LAK on r2SCAN geometries gives an O atom (bonded to 2 Ga and 1 Zn; 3.84 Å from the defect) at interstitial H (charge -1; as H on metal; nearest metals Ga at 1.5 Å, Ga at 2.5 Å, Ga at 2.8 Å, Ga at 3.0 Å and Ga at 3.1 Å) in amorphous GaZnO_x (Ga/Zn = 2/1) (remark: such values missed their lab check; a learned potential made the glass; usually not the lowest form at this charge) an oxygen-17 quadrupolar coupling C_Q of 5.30 MHz.

DFT (r2SCAN) predicts that an O atom (bonded to 1 In, 2 Ga and 1 Zn at 1.84 to 2.34 Å) in amorphous mixed oxide of indium, gallium and zinc in the atomic proportions 1:4:1 (pristine structure from quench run 5) (remark: such values missed their lab check; a learned potential made the glass) has an oxygen-17 quadrupolar coupling C_Q of -2.56 MHz and a η_Q of 0.74.